Simulation summary

[r2SCAN on HSE06 geometries] α-Al2O3 (R-3c), Ga on Al's site next to interstitial Cu, charge 0, spin 1/2, about C3 symmetry, nucleus: O with 4 Al at 1.81 to 1.99 Å, 4.33 Å from the atom with the most spin, mean of 3 alike (remark: this charge is never the stable one; the sign means little, as η is near 1): quadrupole coupling eQVzz/h of ¹⁷O = -2.17 MHz
[r2SCAN on HSE06 geometries] monoclinic hafnium(IV) oxide (No. 14), substitutional lead impurity at the hafnium site, charge +1, spin 1/2, about C1 symmetry, nucleus: O with 2 Hf at 2.14 to 2.17 Å and 1 Pb at 2.35 Å, with the most spin: quadrupole coupling eQVzz/h of ¹⁷O = -9.67 MHz, net spin on the atom (in its Voronoi cell) = 0.608 electrons